DFT results

At the r2SCAN level, an In atom (bonded to 5 O; 3.68 Å from the defect) at an O vacancy (charge 0; the missing O was bonded to 1 Ga and 2 Zn; nearest metals Ga at 1.6 Å, Zn at 1.7 Å, Zn at 2.1 Å, Zn at 2.9 Å and Ga at 3.0 Å) in amorphous InGaZnO4 with a low mass density of 5.24 g cm⁻³ (remark: not checked against measurements; a learned potential made the glass; includes a lasting rearrangement of the glass; with the core hole its sign may differ) shows an initial-state In 1s core-level shift (CLS) from the mean In binding energy in the defect-free film of 0.18 eV and an initial-state chemical shift of the In 1s XPS binding energy from the same atom's defect-free value of 0.28 eV.